Relaxed structures from a DFT study of an O vacancy near the interface of Al2O3 on Si(001)

They can include metastable forms and reference structures, such as a clean host or a free molecule. Learned potentials proposed many of the starting structures, and made any amorphous part.

A periodic cell (Al54H4O92Si104, charge +1, net moment 1 μB), relaxed in r2SCAN:
254
Lattice="10.8885 0 0 0 10.8885 0 0.0498 0.3116 31.9149" pbc="T T T"
O 1.035 3.756 0.074
O 3.983 6.867 0.151
Si 5.86 10.394 0.548
Si 8.331 2.332 0.649
Si 0.056 5.148 0.608
Si 5.082 5.741 0.581
Si 2.967 8.078 0.571
Si 10.243 0.77 0.705
Si 7.585 8.708 0.668
Si 2.333 2.904 0.909
Si 1.298 6.839 1.772
Si 9.402 9.698 1.788
Si 6.678 1.302 1.898
Si 9.364 4.056 1.941
Si 6.678 6.911 1.892
Si 4.09 9.595 1.937
Si 3.938 4.215 1.977
Si 1.107 1.417 2.175
Si 10.783 8.238 3.094
Si 5.322 2.748 3.205
Si 8.057 5.532 3.213
Si 2.651 0.036 3.273
Si 8.089 0.07 3.325
Si 2.601 5.589 3.323
Si 5.364 8.229 3.356
Si 10.725 2.864 3.465
Si 3.981 1.438 4.628
Si 6.693 4.146 4.566
Si 9.445 6.908 4.554
Si 1.257 9.545 4.564
Si 9.392 1.437 4.724
Si 1.264 4.229 4.705
Si 3.982 6.898 4.687
Si 6.742 9.594 4.681
Si 5.363 0.095 6.003
Si 2.638 2.814 5.999
Si 8.034 2.83 6.016
Si 5.365 5.506 5.975
Si 10.787 5.594 6.012
Si 8.117 8.236 5.998
Si 2.612 8.257 6.007
Si 10.824 10.943 5.968
Si 1.281 1.431 7.339
Si 4.012 4.168 7.344
Si 9.435 4.191 7.343
Si 6.738 6.87 7.336
Si 3.993 9.617 7.348
Si 9.476 9.611 7.347
Si 6.711 1.459 7.381
Si 1.278 6.915 7.386
Si 2.647 0.09 8.72
Si 8.122 0.096 8.709
Si 5.363 2.837 8.728
Si 10.805 2.809 8.697
Si 2.669 5.536 8.711
Si 8.102 5.544 8.728
Si 5.38 8.253 8.698
Si 10.828 8.29 8.738
Si 4.016 1.458 10.049
Si 1.296 4.172 10.041
Si 6.764 9.614 10.05
Si 9.469 1.454 10.098
Si 6.752 4.179 10.079
Si 4.041 6.886 10.078
Si 9.466 6.932 10.064
Si 1.296 9.632 10.107
Si 5.431 0.135 11.383
Si 2.651 2.803 11.406
Si 10.842 5.569 11.388
Si 2.677 8.252 11.437
Si 8.09 2.815 11.461
Si 5.449 5.568 11.465
Si 8.124 8.28 11.459
Si 10.83 10.989 11.497
Si 4.081 4.126 12.701
Si 9.458 4.247 12.722
Si 4.101 9.643 12.688
Si 6.75 1.438 12.847
Si 1.326 1.474 12.824
Si 1.301 6.891 12.791
Si 6.827 6.923 12.867
Si 9.442 9.639 12.866
Si 2.754 5.485 14.026
Si 10.777 2.908 14.075
Si 5.465 8.396 14.126
Si 2.785 10.951 14.089
Si 5.374 2.822 14.187
Si 10.812 8.239 14.193
Si 8.206 5.537 14.253
Si 8.085 11 14.298
Si 4.096 6.934 15.261
Si 1.389 4.145 15.372
Si 1.364 9.643 15.395
Si 9.446 1.621 15.526
Si 6.757 4.162 15.539
Si 4.052 1.422 15.577
Si 9.548 6.896 15.704
Si 6.718 9.646 15.739
Si 0.389 0.566 16.468
Si 2.111 2.24 16.589
Si 2.635 8.117 16.636
Si 5.63 5.877 16.664
Si 0.491 5.769 16.783
Si 7.918 2.719 17.042
Si 5.572 0.407 17.128
Si 7.94 8.065 17.062
O 1.539 6.992 17.175
O 6.818 6.856 17.302
O 6.95 1.367 17.515
H 4.815 5.353 17.776
O 3.605 8.706 17.769
H 0.055 0.291 17.889
O 2.21 2.339 18.242
O 0.447 4.995 18.216
O 8.27 3.375 18.445
O 8.514 8.737 18.408
O 5.194 0.354 18.752
O 1.574 10.033 19.245
Al 1.684 0.852 19.329
Al 1.115 3.616 19.281
Al 7.063 0.897 19.421
Al 3.796 8.29 19.441
O 5.506 7.673 19.527
O 8.825 0.631 19.6
O 2.57 4.672 19.562
O 0.411 2.036 19.749
Al 1.23 6.058 19.739
O 5.52 4.727 19.796
O 7.996 5.661 19.83
Al 8.698 9.66 19.94
Al 6.333 6.212 19.954
O 2.316 7.48 19.977
Al 7.655 3.814 20.136
O 10.755 7.227 20.066
O 6.622 2.311 20.313
Al 0.921 8.799 20.335
O 6.943 10.181 20.311
O 2.981 1.046 20.516
Al 3.992 4.444 20.534
Al 4.514 11.072 20.46
O 0.357 4.692 20.578
Al 9.866 1.606 20.664
Al 9.177 6.688 20.683
O 4.341 9.376 20.738
O 10.249 9.684 20.791
Al 6.1 8.697 20.994
O 9.106 3.158 21.125
O 8.164 8.165 21.087
O 4.233 3.062 21.59
O 6.174 6.722 21.704
O 5.285 0.748 21.962
O 7.002 4.102 22.044
O 3.504 5.525 21.957
O 10.611 0.958 22.128
Al 2.958 1.905 22.065
Al 5.928 2.519 22.062
Al 10.49 4.533 22.133
O 1.462 9.22 22.066
O 9.134 5.748 22.215
O 1.672 3.139 22.359
Al 10.745 10.043 22.538
Al 4.742 6.513 22.688
O 6.329 9.178 22.754
O 7.448 1.701 22.893
Al 8.282 8.494 22.902
Al 8.404 3.157 22.955
Al 2.281 4.685 22.953
O 0.826 5.647 22.99
Al 6.771 10.959 22.969
Al 7.323 5.615 23.094
O 10.072 8.307 23.14
O 2.224 0.888 23.272
O 4.091 7.993 23.253
O 8.462 10.244 23.346
Al 0.571 1.959 23.41
O 10.156 3.265 23.384
Al 2.521 8.784 23.359
O 5.353 2.764 23.933
O 5.593 5.625 23.907
Al 0.104 7.008 23.908
O 7.713 7.192 23.962
O 8.008 4.372 24.328
Al 5.039 9.215 24.299
O 0.074 10.662 24.312
O 3.104 4.208 24.436
O 1.58 7.824 24.503
O 5.804 10.854 24.526
Al 4.888 4.268 24.663
O 3.246 9.765 24.692
Al 9.321 10.432 24.916
Al 2.077 0.421 25.047
Al 5.129 1.458 25.069
O 1.099 2.146 25.16
O 10.315 6.074 25.233
O 3.48 1.542 25.594
Al 8.925 5.062 25.64
Al 7.478 7.723 25.647
O 5.784 8.368 25.712
Al 2.439 3.103 25.763
O 8.703 8.999 25.784
Al 2.044 8.51 26.134
O 8.576 0.554 26.188
O 4.764 4.548 26.423
O 6.002 2.126 26.487
O 7.852 6.2 26.516
O 1.594 10.251 26.525
O 2.003 4.981 26.609
Al 0.36 5.76 26.789
O 3.552 7.586 26.816
O 9.988 4.271 26.86
O 0.73 7.526 26.899
Al 3.607 5.832 26.976
Al 7.458 1.448 27.16
Al 8.309 9.853 27.39
O 3.026 3.026 27.55
Al 5.293 8.23 27.517
Al 4.951 3.046 27.616
O 7.242 8.444 27.772
O 0.182 1.59 27.989
Al 9.969 2.899 28.009
O 9.965 9.847 28.051
Al 0.708 10.784 28.058
O 8.209 2.637 28.176
Al 7.72 6.731 28.25
O 7.016 10.97 28.192
Al 10.758 8.252 28.253
O 5.783 6.688 28.384
Al 2.067 4.449 28.523
O 0.633 5.471 28.616
O 4.507 9.49 28.645
O 4.638 1.553 28.749
O 3.525 5.417 28.744
O 9.503 7.125 28.676
Al 2.899 1.837 28.882
O 5.859 3.881 28.897
O 1.272 9.013 28.897
O 2.224 0.309 29.089
Al 5.517 10.939 29.166
O 8.11 5.297 29.299
Al 5.167 5.431 29.432
Al 7.539 3.652 29.524
Al 2.804 9.568 29.475
Al 9.938 5.549 29.554
O 1.991 3.119 29.726
O 10.126 3.664 29.651
Al 0.482 2.896 30.595
O 5.607 10.945 30.888
O 0.089 1.31 31.142
O 7.793 2.978 31.088
O 5.596 5.425 31.091
O 2.769 9.208 31.141
O 10.369 6.028 31.174
H 7.975 8.631 31.179
H 3.083 2.45 31.757

A periodic cell (Al54H4O92Si104, charge +1, net moment 1 μB), relaxed in HSE06:
254
Lattice="10.8885 0 0 0 10.8885 0 0.0498 0.3116 31.9149" pbc="T T T"
O 1.488 4.196 0.11
O 4.113 6.928 0.152
Si 8.478 2.463 0.456
Si 0.284 5.268 0.538
Si 6.046 10.368 0.534
Si 10.857 0.299 0.648
Si 5.211 5.796 0.569
Si 3.097 8.123 0.607
Si 2.608 3.133 0.71
Si 7.785 8.711 0.654
Si 6.963 1.269 1.814
Si 9.615 4.08 1.825
Si 1.436 6.92 1.798
Si 6.867 6.911 1.85
Si 4.302 9.597 1.938
Si 9.544 9.661 1.886
Si 1.494 1.49 1.96
Si 4.178 4.247 1.995
Si 5.599 2.763 3.145
Si 8.259 5.509 3.145
Si 2.89 0.084 3.224
Si 0.087 8.27 3.162
Si 0.045 2.796 3.299
Si 2.766 5.601 3.291
Si 5.555 8.209 3.337
Si 8.259 0.083 3.355
Si 6.908 4.161 4.542
Si 9.611 6.895 4.537
Si 1.459 9.624 4.55
Si 4.217 1.47 4.581
Si 1.43 4.197 4.619
Si 9.612 1.455 4.68
Si 4.147 6.904 4.665
Si 6.899 9.586 4.678
Si 2.822 2.824 5.937
Si 5.539 5.513 5.938
Si 0.118 0.083 5.958
Si 5.534 0.103 5.986
Si 8.242 2.846 5.979
Si 0.07 5.565 5.958
Si 8.281 8.229 5.978
Si 2.791 8.288 5.973
Si 1.46 1.462 7.318
Si 6.89 1.478 7.345
Si 4.171 4.184 7.307
Si 9.604 4.209 7.333
Si 1.437 6.924 7.331
Si 6.889 6.882 7.322
Si 4.15 9.641 7.338
Si 9.638 9.623 7.317
Si 2.796 0.107 8.701
Si 8.276 0.107 8.676
Si 0.08 2.828 8.673
Si 5.516 2.847 8.685
Si 2.82 5.555 8.667
Si 8.25 5.556 8.704
Si 0.09 8.29 8.695
Si 5.526 8.268 8.674
Si 4.155 1.483 10.029
Si 1.441 4.203 10.018
Si 9.601 6.955 10.042
Si 6.901 9.639 10.026
Si 9.608 1.477 10.072
Si 6.881 4.2 10.054
Si 4.171 6.911 10.055
Si 1.427 9.648 10.08
Si 5.558 0.153 11.354
Si 2.779 2.825 11.379
Si 8.211 2.833 11.425
Si 0.084 5.591 11.356
Si 5.57 5.588 11.43
Si 2.796 8.271 11.409
Si 8.244 8.298 11.427
Si 0.064 0.117 11.463
Si 4.189 4.163 12.685
Si 9.57 4.276 12.691
Si 4.211 9.673 12.667
Si 1.431 1.503 12.802
Si 6.857 1.468 12.827
Si 1.412 6.916 12.773
Si 6.93 6.951 12.844
Si 9.547 9.668 12.839
Si 10.865 2.929 14.046
Si 2.853 5.509 14.004
Si 5.556 8.409 14.097
Si 2.884 10.985 14.057
Si 5.475 2.852 14.158
Si 8.307 5.564 14.212
Si 10.902 8.264 14.151
Si 8.178 11.026 14.266
Si 1.454 4.191 15.35
Si 4.176 6.965 15.264
Si 1.459 9.664 15.351
Si 9.517 1.654 15.514
Si 6.858 4.197 15.516
Si 4.113 1.48 15.559
Si 9.614 6.948 15.677
Si 6.788 9.685 15.71
Si 0.485 0.6 16.394
Si 2.157 2.291 16.562
Si 5.729 5.905 16.638
Si 2.686 8.132 16.609
Si 0.53 5.807 16.744
Si 7.968 2.735 17.034
Si 7.993 8.115 17.034
Si 5.61 0.441 17.084
O 1.587 7.011 17.148
O 6.875 6.917 17.293
O 6.983 1.389 17.505
H 0.175 0.333 17.831
H 4.957 5.34 17.761
O 3.579 8.728 17.801
O 2.127 2.375 18.23
O 0.43 5.055 18.199
O 8.525 8.774 18.409
O 8.274 3.362 18.469
O 5.201 0.403 18.72
Al 1.606 0.872 19.295
Al 1.034 3.638 19.26
O 1.478 10.053 19.306
Al 7.025 0.925 19.398
Al 3.708 8.297 19.461
O 8.781 0.645 19.631
O 2.465 4.683 19.63
O 5.415 7.645 19.617
Al 1.132 6.073 19.738
O 0.357 2.055 19.782
O 5.394 4.73 19.835
O 7.901 5.641 19.866
Al 8.642 9.676 19.939
Al 6.238 6.184 20.032
O 2.224 7.497 20.009
Al 7.624 3.798 20.131
O 10.666 7.243 20.104
O 6.569 2.322 20.319
O 6.897 10.206 20.309
Al 4.46 0.235 20.407
Al 0.833 8.809 20.367
O 2.91 1.069 20.501
Al 3.886 4.452 20.58
O 0.225 4.706 20.554
Al 9.818 1.607 20.692
Al 9.086 6.687 20.695
O 4.28 9.432 20.702
O 10.155 9.685 20.851
Al 6.022 8.758 20.966
O 8.056 8.16 21.094
O 9.042 3.156 21.171
O 4.127 3.063 21.629
O 6.107 6.646 21.791
O 5.211 0.761 21.942
O 3.406 5.529 22.018
Al 2.841 1.901 22.063
Al 5.839 2.525 22.057
O 6.911 4.084 22.067
Al 10.376 4.515 22.113
O 1.36 9.222 22.119
O 10.519 0.962 22.188
O 9.04 5.757 22.239
O 1.552 3.138 22.376
Al 10.652 10.044 22.576
Al 4.647 6.514 22.74
O 6.224 9.179 22.75
O 7.337 1.706 22.94
Al 8.165 8.495 22.901
Al 8.3 3.158 22.977
Al 2.162 4.683 22.967
O 0.706 5.636 22.996
Al 6.651 10.968 22.971
Al 7.197 5.613 23.089
O 9.952 8.319 23.191
O 2.127 0.927 23.336
O 3.981 8.013 23.278
Al 0.47 1.992 23.447
O 10.054 3.281 23.423
Al 2.392 8.759 23.408
O 8.332 10.241 23.396
Al 10.864 6.987 23.906
O 5.214 2.759 23.967
O 5.46 5.625 23.99
O 7.603 7.195 23.976
O 7.89 4.381 24.332
Al 4.921 9.209 24.315
O 10.865 10.637 24.373
O 2.948 4.193 24.463
O 1.451 7.788 24.535
O 5.632 10.853 24.514
Al 4.727 4.254 24.69
O 3.075 9.724 24.788
Al 9.206 10.413 24.947
Al 1.906 0.422 25.099
Al 4.946 1.449 25.069
O 0.949 2.135 25.258
O 10.217 6.08 25.272
Al 8.811 5.075 25.616
Al 7.344 7.71 25.641
O 3.322 1.554 25.674
O 5.661 8.373 25.738
Al 2.309 3.124 25.829
O 8.541 9.007 25.833
Al 1.937 8.504 26.142
O 8.523 0.573 26.239
O 5.81 2.05 26.519
O 4.55 4.454 26.469
O 7.742 6.2 26.518
O 1.434 10.256 26.618
O 1.877 4.902 26.66
O 9.858 4.198 26.789
Al 0.262 5.723 26.803
O 3.42 7.54 26.855
O 0.663 7.489 26.963
Al 7.287 1.393 27.13
Al 3.455 5.78 27.072
Al 8.181 9.799 27.442
Al 5.143 8.189 27.522
O 2.843 2.967 27.719
Al 4.771 2.973 27.654
O 7.092 8.409 27.845
Al 9.682 2.908 27.949
O 7.959 2.643 28.129
O 9.839 9.773 28.098
Al 7.588 6.71 28.246
Al 0.563 10.67 28.174
O 6.896 10.925 28.175
O 5.595 6.621 28.326
Al 10.654 8.182 28.3
O 10.662 1.483 28.523
O 0.464 5.39 28.612
Al 1.884 4.364 28.673
O 9.382 7.083 28.691
O 4.375 9.467 28.664
O 4.515 1.487 28.847
O 3.337 5.363 28.849
O 5.665 3.853 28.916
O 1.129 8.996 28.997
Al 2.806 1.804 29.075
O 2.047 0.294 29.182
Al 5.435 10.877 29.199
O 7.959 5.306 29.297
Al 7.351 3.683 29.497
Al 5.015 5.418 29.457
Al 2.7 9.539 29.519
O 9.863 3.642 29.583
Al 9.808 5.525 29.599
O 1.635 2.95 29.832
Al 10.878 2.347 30.144
O 5.714 10.884 30.885
O 7.645 3.067 31.072
O 5.616 5.457 31.052
O 10.413 6.039 31.146
H 8.249 8.657 31.181
O 2.785 9.229 31.179
H 3.413 2.801 31.501
O 9.987 1.86 31.69

A periodic cell (Al54H4O92Si104), relaxed in HSE06:
254
Lattice="10.8885 0 0 0 10.8885 0 0.0498 0.3116 31.9149" pbc="T T T"
O 1.036 3.772 0.084
O 3.98 6.879 0.167
Si 0.054 5.162 0.615
Si 5.081 5.756 0.588
Si 2.963 8.088 0.579
Si 5.864 10.407 0.566
Si 10.243 0.792 0.733
Si 8.336 2.349 0.668
Si 7.589 8.73 0.702
Si 2.329 2.924 0.929
Si 1.297 6.854 1.785
Si 9.406 9.721 1.814
Si 6.68 1.318 1.912
Si 6.675 6.926 1.907
Si 4.088 9.608 1.944
Si 9.368 4.073 1.957
Si 3.942 4.233 1.99
Si 1.107 1.438 2.198
Si 10.787 8.256 3.11
Si 5.326 2.765 3.218
Si 8.059 5.549 3.225
Si 2.656 0.053 3.285
Si 8.092 0.092 3.341
Si 2.604 5.606 3.334
Si 5.364 8.246 3.366
Si 10.727 2.886 3.484
Si 3.986 1.454 4.641
Si 6.699 4.162 4.58
Si 9.449 6.925 4.569
Si 1.264 9.562 4.579
Si 9.395 1.457 4.742
Si 1.272 4.249 4.721
Si 3.986 6.915 4.701
Si 6.745 9.612 4.693
Si 5.37 0.113 6.012
Si 10.831 0.074 5.975
Si 2.644 2.832 6.007
Si 8.039 2.848 6.028
Si 5.372 5.524 5.982
Si 10.795 5.614 6.021
Si 2.619 8.274 6.017
Si 8.121 8.254 6.005
Si 6.745 6.887 7.347
Si 1.29 1.449 7.35
Si 6.717 1.476 7.395
Si 4.021 4.184 7.353
Si 9.444 4.209 7.353
Si 1.286 6.933 7.4
Si 4.001 9.634 7.359
Si 9.483 9.629 7.355
Si 2.657 0.107 8.721
Si 8.133 0.114 8.71
Si 10.815 2.827 8.698
Si 5.371 2.856 8.732
Si 2.679 5.553 8.712
Si 8.114 5.562 8.729
Si 5.388 8.271 8.699
Si 10.837 8.309 8.739
Si 1.308 4.188 10.047
Si 4.024 1.475 10.056
Si 9.481 1.472 10.104
Si 6.763 4.199 10.083
Si 4.052 6.904 10.083
Si 9.477 6.95 10.069
Si 6.776 9.631 10.054
Si 1.307 9.65 10.113
Si 5.444 0.153 11.376
Si 2.662 2.818 11.402
Si 10.857 5.59 11.38
Si 2.687 8.269 11.43
Si 10.845 0.12 11.492
Si 8.101 2.833 11.451
Si 5.465 5.588 11.457
Si 8.135 8.296 11.452
Si 4.094 4.147 12.695
Si 9.472 4.266 12.715
Si 4.115 9.66 12.683
Si 1.339 1.492 12.83
Si 6.764 1.456 12.845
Si 1.316 6.907 12.791
Si 6.84 6.942 12.869
Si 9.458 9.653 12.861
Si 2.773 5.502 14.008
Si 10.79 2.928 14.06
Si 5.477 8.409 14.11
Si 2.804 10.97 14.076
Si 5.392 2.844 14.167
Si 8.224 5.556 14.236
Si 10.826 8.257 14.179
Si 8.102 11.017 14.278
Si 4.107 6.952 15.262
Si 1.398 4.173 15.358
Si 1.389 9.654 15.384
Si 9.461 1.64 15.515
Si 6.778 4.179 15.529
Si 4.07 1.446 15.565
Si 9.563 6.915 15.699
Si 6.736 9.66 15.722
Si 0.423 0.595 16.424
Si 2.126 2.267 16.556
Si 5.657 5.895 16.644
Si 2.646 8.125 16.622
Si 0.501 5.789 16.765
Si 7.933 2.73 17.02
Si 7.952 8.085 17.04
Si 5.596 0.421 17.094
O 1.544 7.008 17.172
O 6.831 6.883 17.296
O 6.971 1.374 17.499
H 4.862 5.361 17.765
O 3.595 8.706 17.777
H 0.114 0.334 17.857
O 2.184 2.355 18.217
O 0.462 5.019 18.21
O 8.271 3.367 18.438
O 8.514 8.751 18.398
O 5.225 0.363 18.729
Al 1.676 0.862 19.3
Al 1.116 3.622 19.261
O 1.549 10.044 19.266
Al 7.069 0.903 19.394
Al 3.778 8.29 19.441
O 8.828 0.626 19.599
O 2.565 4.671 19.576
O 5.482 7.653 19.568
Al 1.217 6.059 19.719
O 0.415 2.045 19.752
O 5.509 4.72 19.805
O 7.987 5.649 19.834
Al 8.693 9.658 19.929
Al 6.326 6.199 19.972
O 2.299 7.483 19.983
Al 7.659 3.802 20.119
O 10.744 7.225 20.068
O 6.623 2.306 20.305
Al 0.906 8.797 20.336
O 6.946 10.189 20.314
Al 4.526 0.201 20.423
O 2.99 1.06 20.48
Al 3.985 4.44 20.541
O 0.35 4.691 20.567
Al 9.869 1.604 20.654
Al 9.168 6.681 20.676
O 4.338 9.398 20.713
O 10.229 9.669 20.804
Al 6.089 8.715 20.977
O 9.102 3.151 21.12
O 8.147 8.155 21.079
O 4.229 3.058 21.599
O 6.189 6.684 21.727
O 5.278 0.75 21.946
Al 2.954 1.891 22.044
O 7.001 4.088 22.045
O 3.505 5.515 21.971
O 10.605 0.949 22.119
Al 5.929 2.513 22.051
Al 10.486 4.524 22.119
O 1.445 9.207 22.073
O 9.133 5.744 22.21
O 1.673 3.125 22.357
Al 10.734 10.037 22.537
Al 4.747 6.501 22.694
O 6.309 9.172 22.742
O 7.442 1.693 22.888
Al 8.4 3.151 22.94
Al 2.277 4.669 22.95
Al 8.275 8.481 22.888
Al 6.756 10.954 22.947
O 0.822 5.631 22.991
Al 7.316 5.608 23.082
O 4.086 7.984 23.246
O 10.061 8.299 23.151
O 2.22 0.874 23.255
O 8.439 10.229 23.342
Al 0.569 1.946 23.396
O 10.155 3.253 23.369
Al 2.514 8.771 23.353
O 5.357 2.758 23.94
O 5.587 5.617 23.923
Al 0.1 6.996 23.9
O 7.704 7.189 23.957
O 8.017 4.372 24.318
Al 5.034 9.207 24.286
O 0.047 10.664 24.305
O 3.098 4.197 24.438
O 1.576 7.812 24.499
O 5.791 10.847 24.508
Al 4.88 4.256 24.662
O 3.24 9.751 24.682
Al 9.299 10.419 24.907
Al 2.078 0.413 25.03
Al 5.133 1.45 25.065
O 1.109 2.13 25.146
O 10.325 6.064 25.235
O 3.482 1.529 25.584
Al 8.93 5.059 25.63
Al 7.469 7.717 25.637
O 5.779 8.369 25.71
Al 2.447 3.083 25.755
O 8.691 8.991 25.782
Al 2.043 8.498 26.125
O 8.555 0.532 26.193
O 4.757 4.527 26.423
O 5.996 2.105 26.499
O 7.857 6.199 26.506
O 1.591 10.239 26.506
O 2.005 4.967 26.616
Al 0.362 5.748 26.79
O 3.553 7.57 26.813
O 9.983 4.265 26.858
O 0.735 7.513 26.897
Al 3.61 5.817 26.979
Al 7.453 1.433 27.175
Al 8.304 9.842 27.384
O 3.026 3.008 27.548
Al 5.291 8.22 27.515
Al 4.949 3.033 27.624
O 7.237 8.434 27.77
O 0.172 1.576 27.974
Al 9.971 2.893 28.012
O 9.963 9.833 28.039
Al 0.707 10.775 28.04
O 8.212 2.624 28.183
Al 7.724 6.722 28.237
Al 10.758 8.245 28.242
O 7.012 10.957 28.205
O 5.783 6.675 28.371
Al 2.068 4.437 28.517
O 0.636 5.462 28.612
O 3.53 5.398 28.743
O 9.507 7.116 28.669
O 4.506 9.48 28.651
O 4.632 1.544 28.762
Al 2.893 1.829 28.885
O 5.865 3.871 28.902
O 1.27 9.012 28.881
O 2.22 0.3 29.074
Al 5.514 10.929 29.182
O 8.115 5.291 29.288
Al 5.173 5.424 29.432
Al 7.549 3.647 29.532
Al 2.797 9.563 29.476
O 10.134 3.659 29.648
Al 9.943 5.543 29.552
O 1.986 3.112 29.721
Al 0.487 2.912 30.618
O 5.615 10.942 30.9
O 7.809 2.997 31.102
O 5.585 5.447 31.09
O 2.757 9.197 31.136
O 0.091 1.334 31.171
O 10.374 6.022 31.169
H 7.987 8.656 31.215
H 3.066 2.477 31.765
